Computed values

[HSE06+D3(BJ)] Zr3SSe4Te (P3m1), Te_Se[0] (site 3 of 4), 36-atom simulation cell: average DOS within approximately ±0.4 eV of the Fermi level = 0.106 states/eV per atom
[r2SCAN] CoAg (P-3m1), Cd substituting for Ag (site 3 of 3), 16.7% Cd: average DOS within approximately ±0.4 eV of the Fermi level = 0.686 states/eV per atom, spin polarisation of the electronic states near the Fermi level = -63.32 %, total magnetic moment per cell = 11.63 Bohr magnetons, largest atomic spin magnetic moment = 2.113 Bohr magnetons
[HSE06] La2Pd5P2 (P4/mmm): average DOS within approximately ±0.4 eV of the Fermi level = 0.204 states/eV per atom
[PBEsol] CaIrSn3 (I4mm), Sn_i[0], 25-atom simulation cell: average DOS within approximately ±0.4 eV of the Fermi level = 0.381 states/eV per atom
[HSEsol+SOC] Ni5Pd3Cu4Sn4 (Pmmm): average DOS within approximately ±0.4 eV of the Fermi level = 0.379 states/eV per atom, E_mix (ref. Pd2CuSn and Ni2CuSn, both Pmmm) = 24.21 meV per atom
[HISS] Hf8C3N3S2 (P-3m1), V_N[0] (site 2 of 2), 48-atom simulation cell: average DOS within approximately ±0.4 eV of the Fermi level = 0.262 states/eV per atom
[optPBE-vdW] Co5Ge3 (P63/mcm): average DOS within approximately ±0.4 eV of the Fermi level = 1.051 states/eV per atom, spin polarisation of the electronic states near the Fermi level = -49.15 %, largest atomic spin magnetic moment = 0.731 Bohr magnetons
[HSE06] Fe2PdAl2B2 (Cmmm), Fe_Al[0], 35-atom simulation cell: average DOS within approximately ±0.4 eV of the Fermi level = 0.190 states/eV per atom, spin polarisation of the electronic states near the Fermi level = 2.73 %, total magnetic moment per cell = 21.99 Bohr magnetons, largest atomic spin magnetic moment = 3.121 Bohr magnetons
[HSE06] Ba2Ga3Si (Fmmm), Ge substituting for Si, 1 in 4: average DOS within approximately ±0.4 eV of the Fermi level = 0.333 states/eV per atom
[HSEsol] Ca2NbNi3As4 (C222): average DOS within approximately ±0.4 eV of the Fermi level = 0.343 states/eV per atom
[MS-PBEl] OsO2Cl2 (Fmmm) (remark: doubtful: the average over energy may be far from the value at the Fermi level itself, and can even change the other way): average DOS within approximately ±0.4 eV of the Fermi level = 0.632 states/eV per atom
[r2SCAN+SOC] Ta7In (Cmmm): average DOS within approximately ±0.4 eV of the Fermi level = 0.831 states/eV per atom
[PBEsol] SrZnSb2 (P4/nmm), V_Sb[0] (8-fold site), 32-atom simulation cell: average DOS within approximately ±0.4 eV of the Fermi level = 0.271 states/eV per atom
[HISS] Sc6IrAg5 (Immm), V_Ag[0] (site 2 of 3), 24-atom simulation cell: average DOS within approximately ±0.4 eV of the Fermi level = 0.538 states/eV per atom
[r2SCAN+SOC] ScNbB3 (Cmcm), V_B[0] (site 1 of 3), 50-atom simulation cell: average DOS within approximately ±0.4 eV of the Fermi level = 0.301 states/eV per atom
[LDA] WReS4, sheet: average DOS within approximately ±0.4 eV of the Fermi level = 0.494 states/eV per atom
[HSE12s] Hf3Cu2Al7 (C2/m), Mn_Cu, on 1 of 6 sublattice sites: average DOS within approximately ±0.4 eV of the Fermi level = 0.243 states/eV per atom
[r2SCAN+rVV10] Ti2InN MAX phase, Pt_Ti, on 1 of 16 sublattice sites: average DOS within approximately ±0.4 eV of the Fermi level = 0.450 states/eV per atom
[v2-sregTM] In4BSb5 (Cm): average DOS within approximately ±0.4 eV of the Fermi level = 0.068 states/eV per atom
[PBEsol] Sc5Ge2Te2 (Cmce), V_Te[0], 36-atom simulation cell: average DOS within approximately ±0.4 eV of the Fermi level = 0.889 states/eV per atom
[WC] Ca2ZnGa4Al3 (P-4m2), Ag_Zn, on 1 of 4 sublattice sites: average DOS within approximately ±0.4 eV of the Fermi level = 0.230 states/eV per atom
[rev-vdW-DF2] Sc4As3Te (Cmmm): average DOS within approximately ±0.4 eV of the Fermi level = 0.314 states/eV per atom
[HSE06] ZrNi2Al5 (I4/mmm), Ti_Zr, on 1 of 5 sublattice sites: average DOS within approximately ±0.4 eV of the Fermi level = 0.236 states/eV per atom
[PBEsol] Ta3Ga2N (P4132), P_N, 25% P substitution (remark: doubtful: the average over energy may be far from the value at the Fermi level itself, and can even change the other way): average DOS within approximately ±0.4 eV of the Fermi level = 0.427 states/eV per atom
[rVV10] Ta7Se12 (C2/m), P substituting for Se (site 2 of 4), 1 in 24: average DOS within approximately ±0.4 eV of the Fermi level = 0.557 states/eV per atom
[TASK] HfTi7C2N2 (Pmm2): average DOS within approximately ±0.4 eV of the Fermi level = 0.479 states/eV per atom
[PBEsol] Au8Cu4Bi (C2/m), Ag_Au (14-fold site), on 1 of 16 sublattice sites: average DOS within approximately ±0.4 eV of the Fermi level = 0.360 states/eV per atom
[MS-PBEl] Nb2W2S3Se5 (Pm): average DOS within approximately ±0.4 eV of the Fermi level = 0.406 states/eV per atom
[HISS] TlTe (thallium monotelluride) (C2/c), Bi_Tl, on 1 of 16 sublattice sites: average DOS within approximately ±0.4 eV of the Fermi level = 0.094 states/eV per atom
[optPBE-vdW] La3AlN (R-3m): average DOS within approximately ±0.4 eV of the Fermi level = 0.598 states/eV per atom
[SOGGA] YCo2Zn10 (C2/m), Zn_Co[0], 26-atom simulation cell: average DOS within approximately ±0.4 eV of the Fermi level = 0.462 states/eV per atom, spin polarisation of the electronic states near the Fermi level = -16.05 %, total magnetic moment per cell = 3.162 Bohr magnetons, largest atomic spin magnetic moment = 1.272 Bohr magnetons
[r2SCAN] Sc2FeRh5B2 (P4/mbm): average DOS within approximately ±0.4 eV of the Fermi level = 0.337 states/eV per atom, spin polarisation of the electronic states near the Fermi level = -11.67 %, largest atomic spin magnetic moment = 3.485 Bohr magnetons